Relaxed structures from a DFT study of a vacancy of Zn next to interstitial H in ZnTe (F-43m)

They can include metastable forms and reference structures, such as a clean host or a free molecule. Learned potentials proposed many of the starting structures, and made any amorphous part.

A periodic cell (HTe128Zn127, charge -1), relaxed in HSE06:
256
Lattice="-12.2924 12.2924 12.2924 12.2924 -12.2924 12.2924 12.2924 12.2924 -12.2924" pbc="T T T"
Zn 12.201 9.161 -9.161
Te 13.829 7.672 -7.672
Te 10.728 10.783 -7.691
Zn 9.219 9.23 -6.155
Zn 12.288 6.134 -6.134
Te 7.685 4.613 -4.613
Te 13.832 4.604 -4.604
Te 10.754 7.687 -4.612
Te 7.68 10.759 -4.61
Te 4.607 13.83 -4.609
Zn 6.135 3.08 -3.08
Zn 12.292 3.069 -3.068
Zn 18.467 3.052 -3.052
Zn 9.218 6.149 -3.075
Zn 15.372 6.14 -3.066
Zn 6.145 9.22 -3.076
Zn 12.292 9.218 -3.072
Zn 3.072 12.293 -3.074
Zn 9.221 12.296 -3.08
Zn 6.144 15.368 -3.075
Te 7.674 1.538 -1.537
Te 13.832 1.535 -1.535
Te 20.005 1.53 -1.53
Te 4.612 4.616 -1.54
Te 10.754 4.61 -1.537
Te 16.91 4.605 -1.536
Te 1.535 7.676 -1.537
Te 7.684 7.686 -1.537
Te 13.83 7.682 -1.536
Te 4.608 10.756 -1.536
Te 10.756 10.758 -1.538
Te 1.535 13.83 -1.537
Te 7.683 13.83 -1.538
Te 4.606 16.905 -1.538
Te 1.455 1.438 -1.438
Zn 3 3.042 -0.102
Zn 6.133 -0.004 0.004
Zn 12.295 -0.001 0.001
Zn 18.469 0.003 -0.003
Zn 9.213 3.071 -0.003
Zn 15.374 3.072 0.003
Zn 6.139 6.146 -0.006
Zn 12.292 6.146 0.002
Zn 3.068 9.211 -0.005
Zn 9.219 9.221 0
Zn 0.001 12.29 0.001
Zn 6.147 12.29 -0.001
Zn 3.075 15.365 0
Zn 0.004 18.452 0.004
H 0.714 -0.714 0.715
Te 7.684 -1.535 1.535
Te 13.831 -1.537 1.537
Te 19.995 -1.531 1.531
Te -1.437 1.438 1.454
Te 10.755 1.537 1.535
Te 16.909 1.537 1.534
Te 4.602 1.564 1.509
Te 1.531 4.589 1.531
Te 7.682 4.613 1.534
Te 13.83 4.61 1.536
Te -1.537 7.676 1.534
Te 4.605 7.68 1.536
Te 10.756 7.685 1.537
Te 1.537 10.754 1.537
Te 7.682 10.756 1.538
Te -1.536 13.83 1.535
Te 4.611 13.829 1.538
Te 1.535 16.901 1.535
Te 1.676 -1.676 1.676
Zn 21.543 0.102 2.999
Zn -0.102 3.041 2.999
Zn 6.156 -3.072 3.072
Zn 12.297 -3.074 3.074
Zn 18.457 -3.052 3.052
Zn 9.22 0 3.075
Zn 15.374 0.005 3.068
Zn 3.132 0.091 3.131
Zn 6.138 3.074 3.063
Zn 12.292 3.074 3.072
Zn 18.445 3.081 3.073
Zn 3.052 6.128 3.052
Zn 9.216 6.147 3.072
Zn 15.363 6.152 3.077
Zn -0.005 9.211 3.068
Zn 6.14 9.215 3.07
Zn 12.287 9.224 3.082
Zn -3.074 12.293 3.071
Zn 3.074 12.288 3.074
Zn 9.221 12.289 3.082
Zn 0 15.365 3.075
Zn 6.152 15.359 3.08
Zn 3.073 18.429 3.072
Te 7.684 -4.612 4.612
Te 13.828 -4.612 4.612
Te 19.975 -4.604 4.604
Te 4.621 -1.536 4.621
Te 10.756 -1.538 4.611
Te 16.905 -1.536 4.605
Te 7.68 1.538 4.606
Te 13.829 1.536 4.608
Te 19.969 1.54 4.611
Te 1.509 1.564 4.602
Te -1.54 4.616 4.611
Te 4.604 4.609 4.604
Te 10.755 4.609 4.607
Te 16.899 4.614 4.61
Te 1.536 7.68 4.605
Te 7.679 7.682 4.606
Te 13.828 7.688 4.613
Te -1.536 10.756 4.607
Te 4.612 10.757 4.612
Te 10.756 10.758 4.617
Te -4.609 13.83 4.606
Te 1.538 13.829 4.611
Te 7.688 13.829 4.618
Te -1.538 16.905 4.606
Te 4.613 16.901 4.612
Zn 18.441 -6.14 6.14
Zn 15.37 -3.07 6.14
Zn 0.004 -0.004 6.132
Zn 12.294 0.001 6.147
Zn 18.439 0.007 6.139
Zn -3.08 3.08 6.134
Zn 3.063 3.074 6.138
Zn 9.217 3.075 6.144
Zn 15.365 3.076 6.145
Zn -0.006 6.146 6.139
Zn 6.14 6.144 6.14
Zn 12.286 6.153 6.147
Zn -3.076 9.22 6.145
Zn 3.07 9.215 6.14
Zn -0.001 12.29 6.147
Zn -3.074 15.368 6.144
Zn 6.156 -6.156 6.156
Zn 12.301 -6.158 6.158
Zn 3.072 -3.072 6.156
Zn 9.226 -3.08 6.152
Zn 6.158 0.005 6.158
Zn 9.211 9.22 6.153
Zn 6.159 12.284 6.159
Zn 3.08 15.359 6.152
Te 7.689 -7.689 7.689
Te 13.825 -7.693 7.693
Te 4.613 -4.612 7.684
Te 10.756 -4.618 7.688
Te 16.903 -4.606 7.679
Te 1.535 -1.535 7.684
Te 7.688 -1.54 7.688
Te 13.829 -1.538 7.682
Te -1.537 1.538 7.674
Te 4.606 1.538 7.68
Te 10.755 1.538 7.682
Te -4.613 4.613 7.684
Te 1.534 4.613 7.682
Te 7.679 4.608 7.679
Te 13.826 4.61 7.68
Te -1.537 7.686 7.683
Te 4.606 7.682 7.679
Te 10.752 7.681 7.676
Te -4.61 10.759 7.68
Te 1.538 10.756 7.682
Te 7.693 10.76 7.693
Te -1.538 13.83 7.682
Te 4.618 13.829 7.688
Zn 9.241 -6.174 9.241
Zn 15.365 -6.153 9.211
Zn 6.152 -3.08 9.227
Zn 12.296 -3.082 9.221
Zn 3.075 0 9.22
Zn 9.224 0 9.224
Zn -0.003 3.071 9.213
Zn 6.144 3.075 9.217
Zn 12.289 3.08 9.221
Zn -3.075 6.149 9.218
Zn 3.072 6.147 9.216
Zn 9.213 6.158 9.213
Zn 15.355 6.155 9.218
Zn -6.155 9.23 9.219
Zn 0 9.221 9.219
Zn 6.153 9.22 9.211
Zn -3.08 12.296 9.221
Zn 3.082 12.289 9.221
Zn 12.367 -9.288 9.288
Zn 12.19 9.293 9.251
Zn 9.288 12.218 9.288
Te 13.802 7.69 10.728
Te -7.69 10.783 10.728
Te 10.762 -7.712 10.762
Te 7.688 -4.618 10.756
Te 4.611 -1.538 10.756
Te 10.758 -1.539 10.757
Te 1.535 1.537 10.754
Te 7.683 1.538 10.755
Te -1.537 4.61 10.754
Te 4.606 4.609 10.755
Te 10.755 4.618 10.755
Te -4.612 7.687 10.754
Te 1.537 7.685 10.756
Te 7.676 7.681 10.752
Te -1.538 10.758 10.756
Te 4.617 10.758 10.755
Te 10.855 10.838 10.855
Zn -9.161 9.161 12.201
Zn 9.251 9.293 12.19
Zn 6.159 -6.158 12.301
Zn 12.289 -6.176 12.289
Zn 3.074 -3.074 12.297
Zn 9.221 -3.082 12.296
Zn 0.001 -0.001 12.295
Zn 6.147 0.001 12.294
Zn -3.068 3.069 12.292
Zn 3.071 3.074 12.292
Zn 9.221 3.08 12.289
Zn -6.134 6.134 12.288
Zn 0.002 6.146 12.292
Zn 6.147 6.153 12.286
Zn -3.072 9.218 12.292
Zn 3.081 9.224 12.287
Zn 9.288 -9.288 12.367
Te 7.693 -7.693 13.825
Te 4.612 -4.612 13.828
Te 1.537 -1.536 13.831
Te 7.682 -1.538 13.829
Te -1.535 1.535 13.832
Te 4.608 1.536 13.829
Te -4.604 4.604 13.832
Te 1.536 4.61 13.83
Te 7.68 4.61 13.826
Te -7.672 7.672 13.829
Te -1.536 7.682 13.83
Te 4.613 7.688 13.828
Te 10.728 7.691 13.802
Zn 9.211 -6.153 15.365
Zn 6.14 -3.07 15.37
Zn 3.068 0.005 15.374
Zn 0.003 3.072 15.374
Zn 6.145 3.076 15.364
Zn -3.066 6.14 15.373
Zn 3.077 6.152 15.363
Zn 9.219 6.155 15.355
Te 7.679 -4.606 16.903
Te 4.605 -1.536 16.905
Te 1.535 1.537 16.909
Te -1.536 4.605 16.91
Te 4.611 4.614 16.899
Zn 6.14 -6.14 18.441
Zn 6.14 0.007 18.439
Zn 3.073 3.081 18.445
Zn 3.052 -3.052 18.457
Zn -0.003 0.003 18.469
Zn -3.052 3.052 18.467
Te 4.604 -4.604 19.975
Te 1.531 -1.531 19.996
Te -1.53 1.53 20.005
Te 4.612 1.54 19.969
Zn 3 0.102 21.543

A periodic cell (HTe128Zn127, charge -1), relaxed in DD-r2SCAN (12.7% exact exchange):
256
Lattice="-12.2225 12.2225 12.2225 12.2225 -12.2225 12.2225 12.2225 12.2225 -12.2225" pbc="T T T"
Zn 12.133 9.112 -9.112
Te 13.748 7.63 -7.629
Te 10.666 10.721 -7.646
Zn 12.217 6.1 -6.1
Zn 9.165 9.177 -6.119
Te 7.64 4.587 -4.587
Te 13.753 4.579 -4.578
Te 10.692 7.643 -4.586
Te 7.635 10.697 -4.584
Zn 6.099 3.062 -3.062
Zn 12.222 3.051 -3.051
Zn 9.165 6.114 -3.058
Zn 6.109 9.168 -3.058
Zn 12.222 9.166 -3.055
Zn 9.168 12.226 -3.062
Zn 6.108 15.281 -3.057
Zn 18.36 3.035 -3.035
Zn 15.284 6.106 -3.049
Te 7.63 1.529 -1.529
Te 13.752 1.526 -1.526
Te 19.89 1.522 -1.522
Te 4.585 4.59 -1.531
Te 10.693 4.584 -1.528
Te 16.813 4.579 -1.528
Te 7.64 7.643 -1.528
Te 13.751 7.638 -1.528
Te 4.581 10.695 -1.527
Te 10.694 10.697 -1.529
Te 7.638 13.751 -1.529
Te 4.579 16.809 -1.529
Te 1.449 1.431 -1.431
Zn 2.984 3.026 -0.099
Zn 6.097 -0.003 0.003
Zn 12.224 -0.001 0.001
Zn 18.362 0.003 -0.003
Zn 9.16 3.054 -0.003
Zn 15.286 3.054 0.003
Zn 6.104 6.111 -0.006
Zn 12.221 6.111 0.002
Zn 3.05 9.159 -0.005
Zn 9.166 9.169 0
Zn 0 12.22 0.001
Zn 6.111 12.221 -0.001
Zn 3.056 15.278 0
Zn 0.002 18.348 0.003
H 0.701 -0.702 0.702
Te 7.639 -1.526 1.526
Te 13.752 -1.528 1.528
Te 19.88 -1.523 1.523
Te -1.432 1.431 1.45
Te 10.693 1.528 1.526
Te 16.812 1.528 1.526
Te 4.575 1.556 1.501
Te 1.522 4.564 1.523
Te 7.638 4.587 1.525
Te 13.751 4.584 1.527
Te 4.578 7.637 1.527
Te 10.695 7.641 1.528
Te 1.527 10.693 1.528
Te 7.638 10.695 1.529
Te 4.584 13.75 1.529
Te 1.525 16.805 1.526
Te 1.661 -1.662 1.662
Zn 18.351 -3.035 3.035
Zn 21.419 0.099 2.985
Zn -0.1 3.026 2.985
Zn 6.102 3.057 3.046
Zn 3.035 6.094 3.035
Zn 6.119 -3.054 3.055
Zn 12.226 -3.057 3.057
Zn 9.167 0 3.057
Zn 15.286 0.005 3.051
Zn 3.11 0.089 3.111
Zn 12.222 3.056 3.054
Zn 18.34 3.063 3.055
Zn 9.164 6.113 3.055
Zn 15.275 6.117 3.059
Zn -0.005 9.159 3.051
Zn 6.105 9.163 3.053
Zn 12.217 9.172 3.064
Zn 3.056 12.218 3.057
Zn 9.168 12.22 3.064
Zn -0.001 15.278 3.057
Zn 6.116 15.272 3.062
Zn 3.054 18.325 3.054
Te 7.639 -4.586 4.586
Te 13.748 -4.586 4.586
Te 19.861 -4.578 4.578
Te 4.592 -1.526 4.593
Te 10.694 -1.529 4.584
Te 16.808 -1.527 4.579
Te 7.636 1.53 4.58
Te 13.75 1.527 4.581
Te 19.854 1.532 4.586
Te 1.5 1.556 4.576
Te -1.532 4.591 4.586
Te 4.577 4.584 4.578
Te 10.693 4.583 4.58
Te 16.802 4.587 4.584
Te 1.526 7.637 4.579
Te 7.635 7.639 4.58
Te 13.749 7.644 4.586
Te -1.528 10.694 4.581
Te 4.585 10.696 4.586
Te 10.694 10.697 4.591
Te 1.528 13.75 4.585
Te 7.643 13.75 4.591
Te -1.53 16.809 4.58
Te 4.585 16.805 4.586
Zn 6.12 -6.121 6.121
Zn 12.231 -6.123 6.124
Zn 18.335 -6.106 6.106
Zn 3.054 -3.054 6.12
Zn 9.173 -3.062 6.117
Zn 15.281 -3.053 6.106
Zn 0.002 -0.003 6.098
Zn 6.122 0.005 6.123
Zn 12.224 0.001 6.112
Zn 18.333 0.006 6.105
Zn -3.063 3.062 6.1
Zn 3.045 3.057 6.103
Zn 9.164 3.057 6.109
Zn 15.277 3.058 6.11
Zn -0.007 6.111 6.105
Zn 6.105 6.109 6.106
Zn 12.216 6.118 6.112
Zn -3.059 9.168 6.11
Zn 3.052 9.163 6.106
Zn 9.158 9.168 6.118
Zn -0.002 12.221 6.112
Zn 6.123 12.214 6.124
Zn -3.058 15.281 6.109
Zn 3.062 15.272 6.117
Te 7.644 -7.645 7.645
Te 4.585 -4.586 7.64
Te 10.694 -4.591 7.644
Te 16.806 -4.58 7.635
Te 1.525 -1.526 7.64
Te 7.643 -1.531 7.644
Te 13.749 -1.529 7.639
Te -1.53 1.529 7.631
Te 4.579 1.53 7.637
Te 10.693 1.529 7.639
Te 16.802 1.529 7.64
Te -4.588 4.587 7.641
Te 1.524 4.587 7.639
Te 7.635 4.582 7.636
Te 13.747 4.584 7.636
Te -1.529 7.643 7.64
Te 4.58 7.639 7.635
Te 10.69 7.637 7.632
Te -4.584 10.697 7.636
Te 1.528 10.695 7.639
Te 7.649 10.699 7.65
Te -1.53 13.751 7.639
Te 4.591 13.75 7.644
Te 13.745 -7.65 7.65
Zn 12.295 -9.235 9.236
Zn 9.187 -6.139 9.188
Zn 15.277 -6.118 9.159
Zn 6.116 -3.062 9.174
Zn 12.225 -3.064 9.168
Zn 3.056 0 9.168
Zn 9.17 0 9.171
Zn 15.276 0 9.167
Zn -0.004 3.054 9.16
Zn 6.108 3.057 9.165
Zn 12.219 3.062 9.168
Zn -3.059 6.114 9.166
Zn 3.054 6.113 9.164
Zn 9.16 6.123 9.16
Zn 15.268 6.12 9.166
Zn -6.12 9.177 9.166
Zn -0.001 9.169 9.167
Zn 6.117 9.168 9.159
Zn 12.123 9.238 9.197
Zn 9.235 12.15 9.236
Zn -3.063 12.226 9.168
Zn 3.063 12.22 9.168
Te 10.7 -7.668 10.701
Te 7.643 -4.591 10.695
Te 13.747 -4.591 10.695
Te 4.584 -1.529 10.695
Te 10.695 -1.531 10.696
Te 1.525 1.528 10.693
Te 7.638 1.529 10.694
Te 13.748 1.529 10.695
Te -1.529 4.584 10.693
Te 4.579 4.583 10.694
Te 10.693 4.592 10.693
Te -4.587 7.643 10.693
Te 1.527 7.641 10.695
Te 7.632 7.637 10.691
Te 13.723 7.646 10.667
Te -7.647 10.721 10.667
Te -1.53 10.697 10.695
Te 4.59 10.697 10.695
Te 10.791 10.773 10.791
Zn -9.112 9.112 12.133
Zn 9.196 9.238 12.123
Zn 6.123 -6.123 12.231
Zn 12.219 -6.141 12.22
Zn 3.056 -3.057 12.227
Zn 9.168 -3.064 12.225
Zn 0 -0.001 12.225
Zn 6.111 0.001 12.224
Zn -3.052 3.051 12.223
Zn 3.053 3.056 12.223
Zn 9.168 3.062 12.219
Zn -6.101 6.1 12.218
Zn 0.001 6.111 12.222
Zn 6.111 6.118 12.216
Zn -3.056 9.166 12.223
Zn 3.063 9.172 12.218
Zn 9.235 -9.235 12.295
Te 7.649 -7.65 13.746
Te 4.585 -4.586 13.749
Te 10.694 -4.59 13.748
Te 7.638 -1.529 13.75
Te 10.694 1.529 13.748
Te 7.635 4.584 13.748
Te -7.63 7.629 13.749
Te 4.585 7.644 13.75
Te 10.666 7.646 13.724
Te 1.527 -1.528 13.753
Te -1.527 1.527 13.753
Te 4.581 1.527 13.751
Te -4.579 4.579 13.754
Te 1.527 4.584 13.752
Te -1.528 7.638 13.752
Zn 9.158 -6.118 15.277
Zn 6.105 -3.053 15.282
Zn 3.05 0.005 15.286
Zn 9.166 0 15.276
Zn 0.002 3.054 15.287
Zn 6.109 3.058 15.277
Zn -3.05 6.106 15.285
Zn 3.059 6.117 15.276
Zn 9.165 6.12 15.268
Te 7.635 -4.58 16.806
Te 4.578 -1.527 16.809
Te 1.525 1.528 16.813
Te 7.639 1.529 16.803
Te -1.529 4.579 16.814
Te 4.583 4.587 16.803
Zn 6.105 -6.106 18.336
Zn 6.104 0.006 18.334
Zn 3.054 3.064 18.341
Zn 3.035 -3.035 18.352
Zn -0.004 0.003 18.363
Zn -3.035 3.035 18.361
Te 4.577 -4.578 19.861
Te 1.522 -1.522 19.881
Te -1.522 1.522 19.891
Te 4.585 1.532 19.855
Zn 2.984 0.099 21.42

A periodic cell (HTe128Zn127, charge -1), relaxed in r2SCAN:
256
Lattice="-12.2279 12.2279 12.2279 12.2279 -12.2279 12.2279 12.2279 12.2279 -12.2279" pbc="T T T"
Zn 12.139 9.115 -9.115
Te 10.671 10.727 -7.65
Te 13.754 7.632 -7.632
Zn 12.222 6.102 -6.102
Zn 9.17 9.181 -6.122
Te 7.643 4.589 -4.589
Te 13.759 4.58 -4.58
Te 10.697 7.646 -4.588
Te 7.639 10.703 -4.586
Zn 6.102 3.064 -3.064
Zn 12.227 3.052 -3.052
Zn 9.169 6.116 -3.059
Zn 6.112 9.172 -3.06
Zn 12.227 9.169 -3.056
Zn 9.172 12.231 -3.063
Zn 6.111 15.287 -3.058
Zn 18.369 3.036 -3.036
Zn 15.291 6.108 -3.05
Te 7.633 1.53 -1.53
Te 13.759 1.527 -1.527
Te 19.9 1.522 -1.522
Te 4.586 4.593 -1.533
Te 10.697 4.586 -1.529
Te 16.821 4.58 -1.528
Te 7.642 7.646 -1.529
Te 13.757 7.641 -1.528
Te 4.583 10.699 -1.528
Te 10.699 10.701 -1.53
Te 7.641 13.757 -1.53
Te 4.581 16.816 -1.53
Te 1.448 1.43 -1.43
Zn 2.986 3.028 -0.1
Zn 6.099 -0.003 0.003
Zn 12.229 -0.001 0.001
Zn 18.372 0.003 -0.003
Zn 9.163 3.055 -0.003
Zn 15.293 3.055 0.003
Zn 6.107 6.114 -0.006
Zn 12.226 6.113 0.002
Zn 3.051 9.163 -0.005
Zn 9.17 9.173 0
Zn 0 12.226 0.001
Zn 6.114 12.226 -0.001
Zn 3.058 15.284 0
Zn 0.003 18.356 0.003
H 0.703 -0.7 0.699
Te -1.428 1.429 1.446
Te 7.641 -1.527 1.527
Te 13.758 -1.529 1.529
Te 19.891 -1.523 1.523
Te 10.697 1.528 1.527
Te 16.821 1.529 1.526
Te 4.577 1.557 1.501
Te 1.522 4.566 1.523
Te 7.641 4.589 1.526
Te 13.757 4.586 1.528
Te 4.58 7.64 1.528
Te 10.699 7.644 1.529
Te 1.528 10.697 1.529
Te 7.641 10.7 1.53
Te 4.586 13.756 1.53
Te 1.526 16.813 1.527
Te 1.665 -1.665 1.665
Zn 18.359 -3.036 3.036
Zn 21.429 0.101 2.986
Zn -0.101 3.027 2.985
Zn 6.105 3.058 3.047
Zn 3.035 6.096 3.037
Zn 6.121 -3.056 3.056
Zn 12.231 -3.058 3.058
Zn 9.17 0 3.059
Zn 15.293 0.005 3.052
Zn 3.112 0.09 3.113
Zn 12.227 3.057 3.055
Zn 18.348 3.065 3.056
Zn 9.167 6.115 3.056
Zn 15.281 6.12 3.061
Zn -0.006 9.163 3.052
Zn 6.107 9.167 3.055
Zn 12.222 9.176 3.065
Zn 3.057 12.223 3.058
Zn 9.172 12.225 3.065
Zn -0.001 15.284 3.059
Zn 6.119 15.278 3.064
Zn 3.055 18.333 3.056
Te 7.642 -4.588 4.588
Te 13.754 -4.588 4.588
Te 19.87 -4.58 4.58
Te 4.594 -1.527 4.596
Te 10.698 -1.53 4.587
Te 16.816 -1.527 4.581
Te 7.639 1.53 4.582
Te 13.756 1.528 4.583
Te 19.864 1.532 4.587
Te 1.5 1.557 4.578
Te -1.533 4.592 4.587
Te 4.579 4.586 4.58
Te 10.698 4.584 4.582
Te 16.81 4.589 4.586
Te 1.527 7.64 4.581
Te 7.638 7.642 4.583
Te 13.755 7.647 4.588
Te -1.529 10.699 4.583
Te 4.587 10.7 4.588
Te 10.699 10.702 4.593
Te 1.529 13.756 4.587
Te 7.647 13.756 4.594
Te -1.531 16.816 4.582
Te 4.587 16.812 4.588
Zn 6.123 -6.124 6.124
Zn 12.235 -6.126 6.126
Zn 18.344 -6.108 6.108
Zn 3.055 -3.056 6.123
Zn 9.176 -3.063 6.12
Zn 15.288 -3.054 6.108
Zn 0.003 -0.003 6.1
Zn 6.124 0.005 6.126
Zn 12.229 0.001 6.114
Zn 18.342 0.007 6.108
Zn -3.064 3.063 6.102
Zn 3.046 3.058 6.106
Zn 9.167 3.058 6.112
Zn 15.283 3.06 6.112
Zn -0.008 6.114 6.108
Zn 6.108 6.112 6.109
Zn 12.22 6.12 6.114
Zn -3.061 9.172 6.113
Zn 3.053 9.167 6.108
Zn 9.163 9.172 6.121
Zn -0.002 12.226 6.115
Zn 6.126 12.218 6.127
Zn -3.059 15.287 6.112
Zn 3.063 15.278 6.12
Te 7.648 -7.649 7.649
Te 4.587 -4.588 7.644
Te 10.698 -4.593 7.647
Te 16.813 -4.582 7.638
Te 1.526 -1.527 7.643
Te 7.647 -1.531 7.648
Te 13.755 -1.53 7.642
Te -1.53 1.53 7.634
Te 4.58 1.531 7.64
Te 10.698 1.53 7.642
Te 16.809 1.529 7.643
Te -4.59 4.589 7.644
Te 1.525 4.589 7.642
Te 7.638 4.584 7.639
Te 13.753 4.586 7.639
Te -1.53 7.646 7.644
Te 4.582 7.643 7.639
Te 10.695 7.641 7.636
Te -4.587 10.702 7.639
Te 1.529 10.7 7.642
Te -1.531 13.757 7.642
Te 4.593 13.756 7.648
Te 13.751 -7.653 7.653
Te 7.654 10.704 7.654
Zn 12.302 -9.239 9.239
Zn 9.191 -6.141 9.192
Zn 15.284 -6.12 9.162
Zn 6.119 -3.064 9.178
Zn 12.23 -3.065 9.172
Zn 3.057 0 9.172
Zn 9.174 0 9.176
Zn 15.282 0 9.17
Zn -0.004 3.056 9.165
Zn 6.111 3.059 9.169
Zn 12.224 3.064 9.173
Zn -3.06 6.117 9.17
Zn 3.055 6.116 9.168
Zn 9.164 6.126 9.165
Zn 15.274 6.122 9.17
Zn -6.123 9.181 9.17
Zn -0.001 9.173 9.171
Zn 6.12 9.172 9.163
Zn 12.127 9.242 9.201
Zn -3.065 12.231 9.173
Zn 3.065 12.225 9.173
Zn 9.239 12.155 9.239
Te 10.706 -7.672 10.705
Te 7.646 -4.594 10.7
Te 13.753 -4.592 10.699
Te 4.586 -1.53 10.7
Te 10.7 -1.531 10.701
Te 1.525 1.529 10.698
Te 7.641 1.53 10.699
Te 13.754 1.53 10.7
Te -1.53 4.586 10.698
Te 4.581 4.585 10.699
Te 10.698 4.594 10.698
Te -4.589 7.646 10.698
Te 1.528 7.645 10.7
Te 7.636 7.641 10.696
Te 13.728 7.65 10.671
Te -7.651 10.727 10.671
Te -1.531 10.702 10.7
Te 4.593 10.702 10.7
Te 10.799 10.781 10.799
Zn -9.116 9.115 12.139
Zn 9.201 9.242 12.128
Zn 6.126 -6.126 12.238
Zn 12.224 -6.143 12.225
Zn 3.057 -3.058 12.233
Zn 9.172 -3.065 12.231
Zn 0 -0.001 12.23
Zn 6.114 0.001 12.23
Zn -3.053 3.053 12.228
Zn 3.054 3.058 12.228
Zn 9.172 3.064 12.225
Zn -6.103 6.102 12.223
Zn 0.001 6.114 12.227
Zn 6.114 6.121 12.221
Zn -3.058 9.17 12.228
Zn 3.064 9.176 12.223
Zn 9.24 -9.239 12.301
Te 10.671 7.651 13.729
Te 7.654 -7.654 13.752
Te 4.587 -4.588 13.755
Te 10.699 -4.593 13.754
Te 1.528 -1.529 13.759
Te 7.641 -1.53 13.756
Te -1.528 1.527 13.76
Te 4.582 1.529 13.757
Te 10.699 1.53 13.755
Te -4.581 4.58 13.76
Te 1.527 4.587 13.758
Te 7.639 4.587 13.754
Te -7.633 7.632 13.755
Te -1.529 7.642 13.758
Te 4.588 7.648 13.756
Zn 9.163 -6.121 15.284
Zn 6.107 -3.054 15.289
Zn 3.051 0.005 15.293
Zn 9.17 0 15.283
Zn 0.002 3.056 15.293
Zn 6.112 3.06 15.284
Zn -3.052 6.109 15.292
Zn 3.06 6.121 15.282
Zn 9.17 6.123 15.275
Te 7.638 -4.583 16.813
Te 4.58 -1.528 16.816
Te 1.525 1.529 16.821
Te 7.642 1.529 16.81
Te -1.53 4.581 16.821
Te 4.585 4.59 16.81
Zn 6.108 -6.109 18.344
Zn 6.107 0.006 18.342
Zn 3.056 3.066 18.348
Zn 3.036 -3.037 18.36
Zn -0.004 0.003 18.371
Zn -3.037 3.036 18.369
Te 4.579 -4.58 19.87
Te 1.522 -1.523 19.89
Te -1.522 1.523 19.9
Te 4.586 1.533 19.863
Zn 2.986 0.1 21.428
